Computed values

With r2SCAN with semicore states, we obtain for an O atom (bonded to 1 In, 1 Ga and 2 Zn at 1.83 to 2.28 Å) in amorphous InGaZnO4 (defect-free, quenched sample 2) (remark: such values missed their lab check; a learned potential made the glass) a quadrupole coupling C_Q of ¹⁷O of 2.06 MHz.